[optB88-vdW//rev-vdW-DF2] the reaction CCHCHCCHCHCH2CO* + O* → CCHCHCCHCHCHCO* + OH* on Rh(211) (remark: the same calculation in rev-vdW-DF2 missed its lab check): activation energy E_a (reference: reactants adsorbed separately) = 1.47 eV